Computed values

Mg2ZrLi (space group P4/mmm), on the lattice of Mg2ZrCu / DFT (PBEsol) / e-ph resistivity at 300 K (I ∥ ab) 17.88 uOhm cm / e-ph resistivity at 300 K (I ∥ c) 49.39 uOhm cm / electron-phonon coupling strength λ 0.571 / electron MFP at 300 K 5.787 nm
ScTi4Cu (space group P4/mmm) / DFT (r2SCAN) / e-ph resistivity at 300 K (I ∥ ab) 56.50 uOhm cm / e-ph resistivity at 300 K (I ∥ c) 82.70 uOhm cm / electron-phonon coupling strength λ 0.474 / electron MFP at 300 K 3.297 nm
Mg2TaPt3 (space group P4/mmm) / DFT (r2SCAN) / e-ph resistivity at 300 K (I ∥ ab) 10.52 uOhm cm / e-ph resistivity at 300 K (I ∥ c) 9.582 uOhm cm / electron-phonon coupling strength λ 0.373 / electron MFP at 300 K 16.18 nm
MoAs (molybdenum monoarsenide) (space group P-6m2), -2% [0001] uniaxial strain / DFT (r2SCAN) / e-ph resistivity at 300 K (I ∥ ab) 15.65 uOhm cm / e-ph resistivity at 300 K (I ∥ c) 11.55 uOhm cm / electron-phonon coupling strength λ 0.251 / electron MFP at 300 K 9.128 nm
ScPt2Ga (space group P6_3/mmc) / DFT (r2SCAN) / e-ph resistivity at 300 K (I ∥ ab) 22.91 uOhm cm / e-ph resistivity at 300 K (I ∥ c) 43.09 uOhm cm / electron-phonon coupling strength λ 0.520 / electron MFP at 300 K 5.245 nm
Sc3RhIn3Si2 (space group P-62m) / DFT (r2SCAN) / e-ph resistivity at 300 K (I ∥ ab) 34.14 uOhm cm / e-ph resistivity at 300 K (I ∥ c) 39.41 uOhm cm / electron-phonon coupling strength λ 0.243 / electron MFP at 300 K 9.256 nm
Y2IrNi3 (space group R-3m) / DFT (r2SCAN) / e-ph resistivity at 300 K (I ∥ ab) 37.53 uOhm cm / e-ph resistivity at 300 K (I ∥ c) 39.53 uOhm cm / electron-phonon coupling strength λ 0.477 / electron MFP at 300 K 3.504 nm
BaSrCuZn (space group R3m), with the lattice vectors of BaSrPtZn / DFT (PBEsol) / e-ph resistivity at 300 K (I ∥ ab) 27.91 uOhm cm / e-ph resistivity at 300 K (I ∥ c) 37.61 uOhm cm / electron-phonon coupling strength λ 0.339 / electron MFP at 300 K 6.578 nm